DFT results

We ran r2SCAN on Sc4SnSe3 [Cmmm] (-2.25% biaxial strain in the (010) plane) and found that its mean atomic volume is 20.9 Å³ per atom. We ran HSE06 on Rb2AuI3Br2 [P-1] and found that its mean atomic volume is 43.5 Å³ per atom. When Rb2ZrClBr5 [I4mm] is calculated with SCAN+rVV10, the mean atomic volume is 32.3 Å³ per atom. When Cs2NaNF6 [Fm-3m] (pressure: 3 GPa) is calculated with PBEsol, the mean atomic volume is 14.6 Å³ per atom.